SrPbCl4, (11-20) film, about 8 Å thick ({110} on the underlying cubic axes), with Ge for the outermost Pb | PBE0@PBE | ionization potential: 7.7 eV
delafossite AgInO2 (space group R-3m) | DFT (PBEsol) (remark: doubtful: the gap is so narrow that the bands may be inverted) | mean electron mass: 0.30 electron masses
InAlZnO4 (space group R3m), (11-20) surface, 6.6 Å film | PBE+D3 | computed smallest direct gap: 1.779 eV
4H hexagonal metallic silver(0001) slab, 7.0 Å film | WC (remark: doubtful: the k-mesh, or the interpolation on it, may be too coarse) | work function: 4.7 eV [observed: Ag (phase not stated): work function 4.26 eV (polycrystal, not well substantiated, photoelectric)]
rhombohedral scandium orthoaluminate (space group R32), indium replacing scandium, 1 in 8 | DFT (PBEsol) | lattice constant a: 5.084 Å | lattice constant c: 13.57 Å | mean distance from the doped site to its 6 nearest neighbours: 2.167 Å | change in volume per atom: 0.638 %
monoclinic Pb3Sn2SeSTe3 (space group C2) | MACE-MPA-0 (machine-learned potential) | volume: 32 Å³ per atom
Fe3Ge (space group Pm-3m) | DFT (PBEsol) | lattice constant a: 3.584 Å | density: 8.661 g/cm³ | mean distance to the nearest neighbour: 2.534 Å | shortest distance between two atoms: 2.534 Å [observed: a = 3.66 Å (cubic L1_2 (ε1))]
TaRu (space group R-3m) | r2SCAN meta-GGA | density of states within about 0.2 eV of the Fermi level: 1.094 states/eV per atom | mean Fermi velocity: 4.365 10⁵ m/s
TaNbC2 (space group R-3m), (11-20) surface, 4.7 Å film | WC | density of states within about 0.2 eV of the Fermi level: 0.577 states/eV per atom
YAlO3 (space group R32), Zr substituting for Y, 1 in 8 | r2SCAN meta-GGA | net spin moment of the cell: 0.999 μB | largest spin moment on one atom: 0.517 μB
W5S6Se4 (space group Cm), sheet, 2 layers | DFT-LDA (remark: doubtful) | ionization potential: 5.5 eV
orthorhombic W-Mo compound WMo(001) slab (space group Imma), 18.0 Å film | DFT (PBE) | computed band gap: 0.0 eV